Computed values

Compound, Symmetry, Case, Functional, Result
SnSeTe, P3m1, -, LDA, DOS near EF (about ±0.2 eV) 0.604 states/eV per atom; mean magnitude of the group velocity on the Fermi surface 7.003 10⁵ m/s
TlNiSc₂, P4/mmm, -, HSE06, DOS near EF (about ±0.2 eV) 0.339 states/eV per atom; mean magnitude of the group velocity on the Fermi surface 7.013 10⁵ m/s; modulus of rigidity (Hill average) 41.40 GPa; Hill Young's modulus EH 107.0 GPa; elastic modulus C11 148.4 GPa; elastic modulus C12 58.32 GPa
AuPt₅, P4/mmm, pressurized to 5 GPa, HSE06, DOS near EF (about ±0.2 eV) 0.654 states/eV per atom
Sc₂CuPd, Fm-3m, -, LDA, DOS near EF (about ±0.2 eV) 0.715 states/eV per atom; mean magnitude of the group velocity on the Fermi surface 4.890 10⁵ m/s
GaLuCaSi, Amm2, in the CaLaGaSi lattice, HSE03, DOS near EF (about ±0.2 eV) 0.527 states/eV per atom
AlPdCaSi₂, I-4m2, ε_biax = +2.4% in the (100) plane, MS0, DOS near EF (about ±0.2 eV) 0.212 states/eV per atom; total energy per atom referenced to zero strain 12.96 meV/atom; average in-plane stress (tensile positive) 4.732 GPa
A15 AuNb₃, -, ε_biax = -0.5% in the (110) plane, r2SCAN, DOS near EF (about ±0.2 eV) 1.395 states/eV per atom; total energy per atom referenced to zero strain 0.664 meV/atom; average in-plane stress (tensile positive) -1.338 GPa
Al₂ZnPtLa, I4mm, -, PBEsol, DOS near EF (about ±0.2 eV) 0.581 states/eV per atom; modulus of rigidity (Hill average) 39.23 GPa; Hill Young's modulus EH 103.8 GPa; elastic modulus C11 148.6 GPa; elastic modulus C12 57.80 GPa; elastic modulus C13 81.69 GPa